Simulation summary

Within LAK on r2SCAN geometries, a Ga atom (neighbours O at 1.90, 1.90, 1.95, 1.95 and 1.96 Å; nearest metal Ga at 2.97 Å; 3.22 Å from the defect) at interstitial H (charge +1; as a hydroxyl; nearest metals Ga at 2.5 Å, Ga at 2.5 Å, Ga at 2.7 Å, Ga at 2.9 Å and Ga at 3.1 Å) in Ga2O3 (amorphous) (remark: such values missed their lab check; a learned potential made the glass) is found to have a C_Q(⁷¹Ga) of -6.4 MHz and an EFG asymmetry parameter η of 0.50.
Within LAK on r2SCAN geometries, a Ga atom (bonded to 4 O; 3.28 Å from the defect) at an O vacancy holding two H (charge 0; as two H on metals; the missing O was bonded to 2 Ga and 1 Zn; nearest metals Ga at 1.7 Å, Ga at 1.9 Å, Zn at 2.0 Å, Zn at 3.0 Å and Ga at 3.1 Å) in amorphous gallium zinc oxide with an atomic Ga:Zn ratio of 2:1 (remark: such values missed their lab check; a learned potential made the glass) is found to have a C_Q(⁷¹Ga) of -16.5 MHz.
Within r2SCAN, a Ga atom (bonded to 4 O; to 5 O without the defect; 2.72 Å from the defect) at an O vacancy holding one H (charge +1; as H on metal; the missing O was bonded to 2 In and 1 Ga; nearest metals In at 2.1 Å, In at 2.3 Å, Ga at 2.7 Å, Zn at 3.0 Å and Ga at 3.2 Å) in a-In–Ga–Zn–O with cation ratio In:Ga:Zn = 2:1:3 (remark: such values missed their lab check; a learned potential made the glass; includes a lasting rearrangement of the glass) is found to have a C_Q(⁷¹Ga) of 38.9 MHz and an EFG asymmetry parameter η of 0.17.
Within LAK on r2SCAN geometries, a Ga atom (bonded to 5 O; 3.61 Å from the defect) at an O vacancy holding two H (charge 0; as two H on metals; the missing O was bonded to 2 Ga and 1 Zn; nearest metals Ga at 1.8 Å, Ga at 1.9 Å, Zn at 2.5 Å, Ga at 2.6 Å and Zn at 3.2 Å) in a-In–Ga–Zn–O with cation ratio In:Ga:Zn = 1:3:6 (remark: such values missed their lab check; a learned potential made the glass) is found to have a C_Q(⁷¹Ga) of -16.0 MHz.